Simulation summary

ordered In0.5Al0.5As (space group P3m1)
functional: r2SCAN
theoretical band gap: 1.08 eV

alpha-nitrogen (space group Pa-3), -3.6% uniaxial strain along [110]
functional: rev-vdW-DF2
calculated density: 1.125 g/cm³
nearest-neighbor distance averaged over all atoms: 1.111 Å
shortest bond length from N to its first coordination sphere: 1.111 Å
maximum first-shell bond length around nitrogen: 1.111 Å
average strain perpendicular to the loading direction: 1.506 %
experiment: unstrained N2 (solid, Pa-3): density 1.03 g/cm³ (corrected to 0 K)

Co2Cr (space group Pnma)
functional: PBEsol
calculated density: 9.198 g/cm³
nearest-neighbor distance averaged over all atoms: 2.399 Å
unit-cell edge length a: 4.248 Å
b lattice parameter: 3.903 Å
c-axis lattice parameter: 7.398 Å
mean distance d_avg of the 12 nearest atoms from the Co site: 2.435 Å

ScVTa2O8 (space group P2), -1.5% biaxial strain in the (001) plane
functional: PBEsol
net spin moment: 0.17 μ_B/atom

BiAgRb2F6 (space group Fm-3m)
functional: rSCAN
remark: doubtful: it includes the strain energy of another functional's geometry
formation enthalpy: -2.42 eV per atom

niobium tetratelluride (NbTe4) (space group P4/mcc), +2.25% uniaxial strain along [001], other dimensions held
functional: r2SCAN
nearest-neighbor distance averaged over all atoms: 2.912 Å
shortest bond length from Te to its first coordination sphere: 2.912 Å
maximum first-shell bond length around tellurium: 2.981 Å

Zn3MgS4 (space group Cmmm)
functional: PBEsol
cell volume per atom: 16.2 Å³ per atom

NiN4H6O4 (space group C2/m), at 6 GPa
functional: r²SCAN+rVV10
strong-absorption onset (α = 10 μm⁻¹): 2.656 eV
reflectance at 589 nm: 16.90 %
RI at 589 nm: 2.383
extinction coefficient at 589 nm: 0.165
RI at 193 nm: 1.032
extinction coefficient at 193 nm: 1.335

Co2Pt (space group P-3m1), +2% biaxial strain in the (0001) plane
functional: PBEsol
lattice strain perpendicular to the (0001) planes: -1.347 %

cesium uranyl chloride (Cs2UO2Cl4) (space group C2/m), +4.5% biaxial strain in the (010) plane
functional: PBEsol
lowest optical phonon frequency at Γ (imaginary shown as negative): 18.34 cm-1
mean electronic dielectric constant ε_∞: 2.855
orientationally averaged refractive index in the long-wavelength limit: 1.690
experiment: unstrained Cs2UO2Cl4 (C2/m): refractive index 1.695 (at 589 nm, greatest principal value)

CrBiBr6 (space group C2)
functional: r²SCAN+rVV10
electron effective mass: 1.76 m0

bismuth (Bi) (space group Pnma)
functional: PBEsol
unit-cell edge length a: 6.373 Å
b lattice parameter: 4.566 Å
c-axis lattice parameter: 4.561 Å
calculated density: 10.46 g/cm³
nearest-neighbor distance averaged over all atoms: 3.213 Å
experiment: Bi (rhombohedral, R-3m): density 9.8 g/cm³ (298 K)